Simulation summary

r²SCAN+rVV10 gives GeBiSb₃S₇ (space group P3m1) a conduction-band effective mass of 0.24 m0.
PBE predicts that GaB2P3 (space group Cmc21) (remark: doubtful: the gap is so narrow that the bands may be inverted) has a conduction-band effective mass of 0.36 m0.
r2SCAN gives ordered Sc₀.₇₅In₀.₂₅N (space group C2/m) ((001) in-plane biaxial strain of +2.25%, no out-of-plane cell relaxation) a conduction-band effective mass of 0.51 m0.
GFN1-xTB (tight binding) predicts that ordered Hf₀.₂₅Ti₀.₇₅O₂ (space group Cm) ((001) in-plane biaxial strain of -2.25%, no out-of-plane cell relaxation) has a conduction-band effective mass of 1.87 m0.